{"compound": "diamond-cubic Ge", "system": "Al_Ge–Li_i, at the measured lattice, charge 0, C3v symmetry, atom: the defect's Al, with 4 Ge and 1 Li as neighbours", "method": "r2SCAN", "on-site force constant along the stiffest axis (all other atoms fixed) [eV/Å²]": 15.3, "intermediate principal value of the onsite force-constant tensor Φ_ii (all other atoms clamped) [eV/Å²]": 8.93, "on-site force constant along the softest direction (all other atoms fixed) [eV/Å²]": 8.91}
{"compound": "2H-MoS2", "system": "N_S–Nb_Mo, 2H polytype, at the measured lattice, charge -1, Cs symmetry, atom: the defect's N, with 2 Mo and 1 Nb as neighbours", "method": "r2SCAN", "on-site force constant along the stiffest axis (all other atoms fixed) [eV/Å²]": 16.7, "intermediate principal value of the onsite force-constant tensor Φ_ii (all other atoms clamped) [eV/Å²]": 16.0, "on-site force constant along the softest direction (all other atoms fixed) [eV/Å²]": 14.0}
{"compound": "cubic O3Y2", "system": "Si_Y–V_O, charge +3, C1 symmetry, atom: the defect's Si, with 4 O as neighbours", "method": "r2SCAN", "on-site force constant along the stiffest axis (all other atoms fixed) [eV/Å²]": 38.8, "intermediate principal value of the onsite force-constant tensor Φ_ii (all other atoms clamped) [eV/Å²]": 37.4, "on-site force constant along the softest direction (all other atoms fixed) [eV/Å²]": 31.5}
{"compound": "3C-SiC", "space_group": "F-43m", "system": "C on Si's site next to P on Si's site, 3C polytype, charge +1, Cs symmetry, atom: the defect's C, with 4 C as neighbours", "method": "r2SCAN", "on-site force constant along the stiffest axis (all other atoms fixed) [eV/Å²]": 21.8, "intermediate principal value of the onsite force-constant tensor Φ_ii (all other atoms clamped) [eV/Å²]": 21.2, "on-site force constant along the softest direction (all other atoms fixed) [eV/Å²]": 18.8}
{"compound": "GaSb-I", "system": "H_i–H_i, charge 0, C1 but nearly Cs symmetry, atom: the other of the defect's two H, with 1 H as neighbours", "method": "r2SCAN", "on-site force constant along the stiffest axis (all other atoms fixed) [eV/Å²]": 32.1, "intermediate principal value of the onsite force-constant tensor Φ_ii (all other atoms clamped) [eV/Å²]": 0.79, "on-site force constant along the softest direction (all other atoms fixed) [eV/Å²]": 0.58, "harmonic zero-point energy difference (H minus D) [meV]": 52}
{"compound": "β-Ga2O3", "system": "Al_Ga–Si_Ga, charge +1, at a 6-fold site of Ga and a 4-fold site of Ga, Cs symmetry, atom: the defect's Al, with 6 O as neighbours", "method": "r2SCAN", "on-site force constant along the stiffest axis (all other atoms fixed) [eV/Å²]": 19.9, "intermediate principal value of the onsite force-constant tensor Φ_ii (all other atoms clamped) [eV/Å²]": 16.4, "on-site force constant along the softest direction (all other atoms fixed) [eV/Å²]": 15.2}
{"compound": "monoclinic HfO2", "space_group": "P21/c", "system": "Li_Hf, charge -3, C1 symmetry, atom: the defect's Li, with 4 O as neighbours", "method": "r2SCAN", "on-site force constant along the stiffest axis (all other atoms fixed) [eV/Å²]": 4.14, "intermediate principal value of the onsite force-constant tensor Φ_ii (all other atoms clamped) [eV/Å²]": 2.27, "on-site force constant along the softest direction (all other atoms fixed) [eV/Å²]": 1.51}
{"compound": "zinc-blende AsGa", "space_group": "F-43m", "system": "Cu_Ga–O_As, charge -1, C3v symmetry, atom: the defect's O, with 3 Ga as neighbours", "method": "r2SCAN", "on-site force constant along the stiffest axis (all other atoms fixed) [eV/Å²]": 8.84, "intermediate principal value of the onsite force-constant tensor Φ_ii (all other atoms clamped) [eV/Å²]": 8.83, "on-site force constant along the softest direction (all other atoms fixed) [eV/Å²]": 3.77}